Simulation summary

Compound & Symmetry & System & Method & Remark & Shortest Ba–Si bond length, q = +1 [angstrom] & Δr(Ba) from the lattice site, q = +1 [angstrom] & Shortest Ba–Si bond length, q = 0 [angstrom] & Δr(Ba) from the lattice site, q = 0 [angstrom] \\
\hline
3C-carborundum & No. 216 & Ba incorporated on the C sublattice (Ba_C) & DD-RSH-CAM & this charge state isn't settled & 2.76 & 0.03 & 2.76 & 0.07 \\